Zr5NbC5 [C2/m, no. 12], (100) slab, 4.9 Å film / hybrid DFT (HSE06) / workfunction 3.42 eV
NbPdSi [Pnma, no. 62], Li dopant on a Si site, 12.5% Li / DFT (r2SCAN) / length of lattice vector a 6.475 Å / b-axis lattice constant 3.730 Å / lattice constant c 7.444 Å / doped-site bond distance d_avg, averaged over the 9 nearest neighbours 2.595 Å / change in cell volume per atom -0.517 %
YZnAsO [R-3m, no. 166], (11-20) slab, 3.9 Å film / hybrid DFT (HSE06) / mean nearest-neighbour distance 2.270 Å / slab thickness d between the centres of the outermost atoms 2.556 Å / min. internuclear distance 2.099 Å
CoIn8 [P-62m, no. 189], (10-10) slab, 13.5 Å film / DFT (r2SCAN) / density of electronic states g(E) within roughly 0.2 eV on either side of the Fermi level 0.516 states/eV per atom
ordered YGa0.75Al0.25 [Pmm2, no. 25], neutral Y vacancy defect (next to 2 Al and 5 Ga), 32-atom cell, from the pure elements / DFT (r2SCAN) / defect formation enthalpy ΔHf 3.56 eV
ordered CoGa0.25Al0.75 [Pmmm, no. 47], neutral Al vacancy defect (site 1 of 2), 32-atom cell / DFT (r2SCAN) / average outward movement of the atoms coordinating the defect site -0.005 Å / greatest distance moved by any host atom 0.048 Å
YRu2GeSi [I4mm, no. 107], (100) slab, 4.2 Å film / optB88-vdW (remark: doubtful: it includes the strain energy of another functional's geometry) / surface energy per unit area 2.07 J/m²
Ba2NiCu [R3m, no. 160], (11-20) slab, 8.6 Å film / r²SCAN+rVV10 / surface energy per unit area 0.64 J/m²
NiV2S4 [C2/m, no. 12], (001) slab, 5.2 Å film / hybrid DFT (HSE06) / workfunction 5.42 eV
Hf2Ta2CN3 [P-3m1, no. 164], (11-20) slab, 6.1 Å film / DFT-PBEsol / workfunction 4.17 eV
Zr6CN5 [C2/m, no. 12], As dopant on a N site (site 2 of 3), 20% As / DFT (LDA) / density of electronic states g(E) within roughly 0.4 eV on either side of the Fermi level 0.301 states/eV per atom
SrAu2Sn2 [P4/nmm, no. 129], (100) slab, 4.6 Å film / DFT (r2SCAN) / calculated band gap Eg 0.00 eV
Pt3PdS8 [R-3m], sheet, 2 layers / DFT (LDA) / CBM depth below vacuum 5.43 eV
rhombohedral Ni3Se2 [R32], (10-10) surface, 5.1 Å film / r²SCAN+rVV10 / surface energy per unit area 1.16 J/m²
TiMo3Ga2C2 [P3m1, no. 156], (11-20) slab, 4.5 Å film / DFT (r2SCAN) / workfunction 3.87 eV
Rb2WF4Cl2 [C2/m, no. 12], (010) slab, 9.2 Å film / r²SCAN+SOC / IP 2.97 eV
Fe2CoPtNi2 [P4mm, no. 99], (110) slab, 7.3 Å film / HISS / total magnetic moment per atom 1.74 μB/atom
IrCuIn4 [P4/mmm], neutral In-on-Cu antisite, 24-atom cell, from the pure elements / SOGGA (remark: doubtful: it includes the strain energy of another functional's geometry) / defect formation enthalpy ΔHf 0.31 eV
Rb4Zn2PbSn [Amm2, no. 38], neutral Sn-on-Pb antisite, 32-atom cell, from the pure elements / r²SCAN+rVV10 / defect formation enthalpy ΔHf -0.18 eV
InHBr [C2/m], (001) surface, 17.9 Å film / DFT (LDA) / calculated smallest valence-to-conduction band gap at the same k-point 2.203 eV
La3Se2S [P-3m1, no. 164] / vdW-DF3-opt2 / density of electronic states g(E) within roughly 0.4 eV on either side of the Fermi level 0.586 states/eV per atom
K2VCl3F [Immm, no. 71] / r²SCAN+rVV10 (remark: not the ground state; doubtful: it includes the strain energy of another functional's geometry) / E_f -2.34 eV per atom
ordered In0.4Al0.6P [I-4m2, no. 119], Sn dopant on a P site (next to 4 In), 1 in 25 / hybrid DFT (HSE06) (remark: doubtful: it includes the strain energy of another functional's geometry) / ΔE_sub 2.58 eV
Zr3Ir2NiZn2Ga [Cm], neutral Ni-on-Zn antisite, 27-atom cell, from the pure elements / vdW-DF-C09 (remark: doubtful: it includes the strain energy of another functional's geometry) / defect formation enthalpy ΔHf 0.63 eV
HfZrSe6 [P-1] / HSE06+D3 / calculated band gap Eg 1.14 eV
HfTi3CrC5 [R3m, no. 160], neutral Hf-on-Cr antisite, 40-atom cell / DFT (r2SCAN) / average outward movement of the atoms coordinating the defect site 0.102 Å / greatest distance moved by any host atom 0.143 Å
Al2GeSiO7 [Cc, no. 9], neutral O vacancy defect (site 3 of 7), 44-atom cell, from the pure elements / DFT-PBEsol / defect formation enthalpy ΔHf 6.29 eV
V5Ni [Cmmm, no. 65], (010) slab, 18.1 Å film / v2-sregTM / density of electronic states g(E) within roughly 0.2 eV on either side of the Fermi level 1.360 states/eV per atom
Co3Si, (100) surface slab, about 8 Å thick, with Rh for the outermost Co / DFT-PBEsol / total magnetic moment per atom 0.32 μB/atom
K2AgAuS2 [Amm2, no. 38] / hybrid DFT (HSE06) / volume 26.1 Å³/atom
YCo4Ga8 [I4/mmm, no. 139], neutral H interstitial, 26-atom cell, from the pure elements / PET-OMat-S (machine-learned potential) / defect formation enthalpy ΔHf 0.17 eV
Pb3Sn2S3Se2 [I4mm, no. 107] / DFT (r2SCAN) / calculated band gap Eg 0.32 eV